Q: What does r2SCAN meta-GGA give for Ba2Mg2O2SeTe (space group P3m1)?
A: The hole mass (harmonic mean over directions) is 0.530 m_e.

Q: What does HLE17 give for Cs₂MgI₃Cl (space group Immm) (remark: doubtful)?
A: The hole mass (harmonic mean over directions) is 6.374 m_e.

Task: estimate the WC result for Y2ScGaN4 (space group Pmmm).
Answer: hole mass (harmonic mean over directions) 0.317 m_e

Q: What does mTASK give for ScBi₃Se₄Te₂ (space group Cm)?
A: The hole mass (harmonic mean over directions) is 0.674 m_e.

Task: estimate the BEEF-vdW result for Ca₂MgTe₂S (space group Immm).
Answer: hole mass (harmonic mean over directions) 0.663 m_e, shear modulus (Hill average) 26.62 GPa, Young's modulus (Hill average) 65.67 GPa, Poisson's ratio (Hill average) 0.234 and longitudinal speed of sound in a polycrystal 4.489 km/s

Task: estimate the DFT (PBEsol) result for BiGaSO₆ (space group P312).
Answer: hole mass (harmonic mean over directions) 0.631 m_e, shear modulus (Hill average) 71.17 GPa, Young's modulus (Hill average) 186.6 GPa, elastic constant C11 304.1 GPa and elastic constant C12 151.4 GPa

Q: What does DFT (PBEsol) give for Ba₃MgO₄ (space group R-3c) (remark: doubtful)?
A: The hole mass (harmonic mean over directions) is 1.139 m_e.

Q: What does DFT (PBEsol) give for LaGaTe₂ (space group Pmc2₁)?
A: The hole mass (harmonic mean over directions) is 0.305 m_e, the shear modulus (Hill average) is 34.49 GPa, the Young's modulus (Hill average) is 85.51 GPa, the highest zone-centre vibration of the computed cell is 184.0 cm⁻¹, the Poisson's ratio (Hill average) is 0.240 and the longitudinal speed of sound in a polycrystal is 3.843 km/s.

Task: estimate the HSE03 result for Sn₄SSeTe₂ (space group R3m) (remark: doubtful: the gap is so narrow that the bands may be inverted).
Answer: hole mass (harmonic mean over directions) 0.158 m_e

Task: estimate the mBJ result for LiGaSTe (space group Cc) (remark: doubtful).
Answer: hole mass (harmonic mean over directions) 0.992 m_e

Q: What does r2SCAN meta-GGA give for CaMg2Se2S (space group Imm2)?
A: The hole mass (harmonic mean over directions) is 0.477 m_e, the highest zone-centre vibration of the computed cell is 266.4 cm⁻¹ and the energy of mixing from CaMg2S3 and CaMg2Se3 in the Immm structure is 8.697 meV/atom.

Q: What does r2SCAN meta-GGA give for Ga₃Al₂P₂Sb₃ (space group R3m)?
A: The hole mass (harmonic mean over directions) is 0.163 m_e.

Task: estimate the DFT (PBEsol) result for CsLiMgO₂ (space group C2/m).
Answer: hole mass (harmonic mean over directions) 2.879 m_e

Q: What does DFT (PBEsol) give for Rb2AgZrOF5 (space group I4mm)?
A: The hole mass (harmonic mean over directions) is 1.632 m_e.

Task: estimate the DFT (PBEsol) result for aluminum vanadate (space group Cmcm).
Answer: hole mass (harmonic mean over directions) 1.876 m_e, shear modulus (Hill average) 70.25 GPa, Young's modulus (Hill average) 174.7 GPa, Poisson's ratio (Hill average) 0.244 and longitudinal speed of sound in a polycrystal 7.544 km/s

Q: What does r2SCAN meta-GGA give for Na₂CdSnTe₄ (space group I-4)?
A: The hole mass (harmonic mean over directions) is 0.464 m_e.